Simulation summary

SnGe [Pmm2], (100) surface, 6.6 Å film, hydrogen-capped | PBE | electron affinity 3.83 eV
SnS2 (tin disulfide), two-dimensional structure | PBE | electron affinity 5.24 eV
In3As2Sb (11-20) [P3m1], t_film = 8.8 Å | PBEsol | electron affinity 4.03 eV
Si2N2O, (110) film, about 9 Å thick | LDA | electron affinity 3.33 eV
zinc-blende AlAs [F-43m], (110) surface, 10.0 Å film | r2SCAN | electron affinity 4.56 eV [lab value: AlAs (F-43m): electron affinity 3.5 eV (300 K)]
Bi2Se3 (bismuth selenide) [Pnma], (100) slab, t_film = 5.8 Å | HSE06 | electron affinity 4.23 eV
chalcopyrite silver indium selenide (110), t_film = 6.4 Å | LDA | electron affinity 4.57 eV
tetragonal zirconium oxysulfide (100) [P4/nmm], t_film = 3.6 Å | r2SCAN | electron affinity 4.30 eV
PbSiC2 (11-20) [P63mc], t_film = 5.1 Å | PBE | electron affinity 4.18 eV
SnSb2Te4 [R-3m], two-dimensional structure, 1-layer-thick film | r²SCAN+rVV10 | electron affinity 4.21 eV
AlN (aluminum nitride) [F-43m], (110) slab, t_film = 6.2 Å | revPBE+D3(BJ) | electron affinity 2.97 eV [lab value: AlN (phase not stated): electron affinity 1.9 eV (clean surface, approximate)]
YInSSe2 [R3m], sheet, 2 layers | LDA (remark: doubtful) | electron affinity 6.33 eV
AlBiO3 (001) [C2/m], t_film = 13.5 Å | revTPSS | electron affinity 3.41 eV
BiSnSbS4 [R3m], two-dimensional structure, 1-layer-thick film | rev-vdW-DF2 (remark: doubtful) | electron affinity 5.42 eV
Zn4MgTe5 (11-20) [R3m], t_film = 8.7 Å | PBEsol | electron affinity 3.38 eV
HfSi4C5 (100) [I-4], t_film = 14.1 Å | r²SCANh (remark: doubtful: the step to a band edge, which was taken from another method's bands, may not hold here) | electron affinity 4.92 eV
Cd2SnO4 (cadmium stannate) [Pbam], (010) slab, t_film = 14.9 Å | PBEsol | electron affinity 5.41 eV
Zn3MgO4 (11-20) [P3m1], t_film = 6.6 Å | HSE06@PBE | electron affinity 3.92 eV
GaTaC2 [R3m], (11-20) surface, 5.2 Å film | PBE | electron affinity 3.87 eV
BiBr3 (bismuth bromide), two-dimensional structure | HSEsol | electron affinity 4.30 eV
AlGaO3 (10-11) [R-3], t_film = 8.1 Å | HSE06@PBE | electron affinity 4.25 eV
ZnMgO2, thin (001)-oriented layer, parent-cubic {100} orientation, thickness of about 9 Å, with replacement of the outermost zinc by tin | PBE | electron affinity 2.70 eV
RbF (rubidium fluoride), thin (001)-oriented layer, ca. 11 Å thick, outermost rubidium exchanged for silver | HSE06 | electron affinity 3.98 eV
Hf3As2S3 (10-10) [P-62m], t_film = 6.2 Å | r2SCAN | electron affinity 3.43 eV